1. h-BN (space group P63/mmc), O on N's site next to Si on B's site, at the measured lattice, charge +1, spin 1/2, about Cs symmetry: DD-PBE0 on HSE06 geometries spin population summed over all B atoms 0.08 electrons, spin population summed over all N atoms 0.27 electrons, spin population summed over all O atoms 0.07 electrons, spin population summed over all Si atoms 0.58 electrons